Simulation summary

DD-PBE0 on HSE06 geometries gives a B substitutional on Al next to a Be substitutional on Al in wurtzite AlN (charge 0, spin 1/2, about C1 symmetry, nucleus: Al with 4 N at 1.87 to 1.95 Å, 1.95 Å from the atom with the most spin) (remark: the isotropic part lacks core polarization) an isotropic hyperfine parameter a for ²⁷Al of -26.1 MHz and a ²⁷Al anisotropic hyperfine constant b (A∥ = a + 2b) of 0.83 MHz.
HSE06 hybrid DFT predicts that interstitial Mo in corundum (Al2O3) (charge +1, spin 1/2, about Ci symmetry, nucleus: Al with 6 O at 1.80 to 2.17 Å and 1 Mo at 2.26 Å, 2.26 Å from the atom with the most spin, mean of 2 alike) (remark: the isotropic part lacks core polarization) has an isotropic hyperfine parameter a for ²⁷Al of -24.5 MHz and a ²⁷Al anisotropic hyperfine constant b (A∥ = a + 2b) of 0.70 MHz.